{"formula": "Au3Ag2In3 intermetallic", "sg": "C2/m", "case": "neutral Au-on-In antisite (next to 3 Ag, 5 Au and 2 In), 24-site supercell, all Δμ = 0 relative to the elemental phases", "xc": "SevenNet-0 (machine-learned potential)", "defect formation energy [eV]": 0.0}
{"formula": "Mg4Au2Ag3 intermetallic", "sg": "P-3m1", "case": "neutral vacant Ag site (14-fold site), 36-site supercell, all Δμ = 0 relative to the elemental phases", "xc": "r2SCAN+D3(BJ)-ATM+SOC", "remark": "doubtful: it includes the strain energy of another functional's geometry", "defect formation energy [eV]": 0.6}
{"formula": "CaFe2Si2", "sg": "I4/mmm", "case": "neutral Si vacancy, 25-atom cell, from the pure elements", "xc": "DFT (r2SCAN)", "defect formation energy [eV]": 2.3}
{"formula": "BaCaHf2O6", "sg": "Imm2", "case": "neutral O vacancy (site 3 of 3), 30-atom cell, from the pure elements", "xc": "hybrid DFT (HSE06)", "remark": "doubtful", "defect formation energy [eV]": 6.7}
{"formula": "PtAu4 intermetallic", "sg": "I4/m", "case": "neutral vacant Au site, 30-atom supercell, Pt-rich conditions", "xc": "OFR2", "remark": "doubtful: it includes the strain energy of another functional's geometry", "defect formation energy [eV]": 0.9}
{"formula": "CaTiP2O8", "sg": "C2/m", "case": "neutral P interstitial, 36-atom cell, from the pure elements", "xc": "DFT (r2SCAN)", "defect formation energy [eV]": 3.8}
{"formula": "TaMoS3Te", "sg": "Imm2", "case": "neutral Ta-on-Mo antisite, 24-site supercell, all Δμ = 0 relative to the elemental phases", "xc": "hybrid DFT (HSE06)", "remark": "doubtful: it includes the strain energy of another functional's geometry", "defect formation energy [eV]": -1.2}
{"formula": "Cr3N", "sg": "P312", "case": "neutral He interstitial, 24-atom cell, N-rich", "xc": "rev-vdW-DF2", "remark": "doubtful: it includes the strain energy of another functional's geometry", "defect formation energy [eV]": 3.2}
{"formula": "hafnium titanium tungsten germanide HfTiWGe6", "sg": "P2", "case": "neutral Ti-on-W antisite, 36-site supercell, all Δμ = 0 relative to the elemental phases", "xc": "SevenNet-l3i5 (machine-learned potential)", "defect formation energy [eV]": -1.4}
{"formula": "ordered PbS0.2Te0.8", "sg": "C2/m", "case": "neutral Cu interstitial defect, 30-site supercell, all Δμ = 0 relative to the elemental phases", "xc": "DFT (PBEsol)", "defect formation energy [eV]": 1.0}
{"formula": "scandium manganese aluminum sulfide ScMnAlS4", "sg": "Imma", "case": "neutral vacant Sc site, 28-site supercell, all Δμ = 0 relative to the elemental phases", "xc": "r2SCAN+rVV10", "defect formation energy [eV]": 7.3}
{"formula": "scandium rhodium arsenide ScRh6As4", "sg": "P-6m2", "case": "neutral vacant Rh site (4-fold site), 33-site supercell, all Δμ = 0 relative to the elemental phases", "xc": "rev-vdW-DF2", "remark": "doubtful: it includes the strain energy of another functional's geometry", "defect formation energy [eV]": 0.2}